When BaSrRhH5 (Imm2) (+2.4% uniaxial strain along [100]) is calculated with HSE06 (remark: doubtful: the k-points may have missed a band edge, or a crossing of bands), the calculated minimum direct band gap is 1.300 eV.
We ran LDA on Rb<sub>3</sub>TaSeTe<sub>3</sub> (R3m) and found that its hole effective mass (harmonic mean over directions) is 0.764 m₀.
We ran HSE06 on Y3Sc3C2 (C2/m) (C2/m order with 61% unlike pairs) (remark: doubtful: it includes the strain energy of another functional's geometry) and found that its ΔE<sub>f</sub> is -0.3 eV atom⁻¹.
We ran WC on PbSn4HgSe6 (P2/m) (+1% biaxial strain in the (010) plane) and found that its DOS within ~0.4 eV of E<sub>F</sub> is 0.201 states/eV per atom.